First-principles data

binary-encounter-Bethe (BEB) theory on G0W0 levels//ωB97X-D3(BJ) predicts that gaseous Ta(NtBu)(OH)3 (name: (tert-butylimido)trihydroxotantalum) (remark: not checked against measurements) has a total electron ionization cross section at 70 eV of 24.7 Å², a total electron ionization cross section at 100 eV of 24.4 Å², a total electron ionization cross section at 200 eV of 19.8 Å², a total electron ionization cross section at 500 eV of 11.9 Å² and a total electron ionization cross section at 1000 eV of 7.24 Å².

binary-encounter-Bethe (BEB) theory on G0W0 levels//ωB97X-D3(BJ) gives gaseous Ru(OAc)2 (name: bis(acetato)ruthenium) (remark: not checked against measurements) a total electron ionization cross section at 70 eV of 21.8 Å², a total electron ionization cross section at 100 eV of 21.9 Å², a total electron ionization cross section at 200 eV of 18.3 Å², a total electron ionization cross section at 500 eV of 11.2 Å² and a total electron ionization cross section at 1000 eV of 6.90 Å².

binary-encounter-Bethe (BEB) theory on G0W0 levels//ωB97X-D3(BJ) predicts that gaseous Ir(OAc)2 (name: bis(acetato)iridium) (remark: not checked against measurements) has a total electron ionization cross section at 70 eV of 22.7 Å², a total electron ionization cross section at 100 eV of 22.7 Å², a total electron ionization cross section at 200 eV of 18.8 Å², a total electron ionization cross section at 500 eV of 11.4 Å² and a total electron ionization cross section at 1000 eV of 7.02 Å².

binary-encounter-Bethe (BEB) theory on G0W0 levels//ωB97X-D3(BJ) predicts that gaseous AlMe2(tBu) (name: (tert-butyl)dimethylaluminium) (remark: not checked against measurements) has a total electron ionization cross section at 70 eV of 22.1 Å², a total electron ionization cross section at 100 eV of 21.1 Å², a total electron ionization cross section at 200 eV of 16.3 Å², a total electron ionization cross section at 500 eV of 9.32 Å² and a total electron ionization cross section at 1000 eV of 5.59 Å².

binary-encounter-Bethe (BEB) theory on G0W0 levels//ωB97X-D3(BJ) predicts that gaseous SiMeBr2 (name: dibromo(methyl)silicon) (remark: not checked against measurements) has a total electron ionization cross section at 70 eV of 15.1 Å², a total electron ionization cross section at 100 eV of 14.0 Å², a total electron ionization cross section at 200 eV of 10.5 Å², a total electron ionization cross section at 500 eV of 5.84 Å² and a total electron ionization cross section at 1000 eV of 3.47 Å².

binary-encounter-Bethe (BEB) theory on G0W0 levels//ωB97X-D3(BJ) predicts that gaseous SiFClI (name: chlorofluoroiodosilyl radical) (remark: not checked against measurements) has a total electron ionization cross section at 70 eV of 12.3 Å², a total electron ionization cross section at 100 eV of 11.7 Å², a total electron ionization cross section at 200 eV of 9.01 Å², a total electron ionization cross section at 500 eV of 5.18 Å² and a total electron ionization cross section at 1000 eV of 3.12 Å².

binary-encounter-Bethe (BEB) theory on G0W0 levels//ωB97X-D3(BJ) gives gaseous BMe2(acac) (name: (acetylacetonato)dimethylborane) (remark: not checked against measurements) a total electron ionization cross section at 70 eV of 23.9 Å², a total electron ionization cross section at 100 eV of 23.5 Å², a total electron ionization cross section at 200 eV of 18.8 Å², a total electron ionization cross section at 500 eV of 11.2 Å² and a total electron ionization cross section at 1000 eV of 6.78 Å².

binary-encounter-Bethe (BEB) theory on G0W0 levels//ωB97X-D3(BJ) predicts that gaseous Pd(CO)4 (name: tetracarbonylpalladium) (remark: not checked against measurements) has a total electron ionization cross section at 70 eV of 17.7 Å², a total electron ionization cross section at 100 eV of 18.0 Å², a total electron ionization cross section at 200 eV of 15.4 Å², a total electron ionization cross section at 500 eV of 9.61 Å² and a total electron ionization cross section at 1000 eV of 5.98 Å².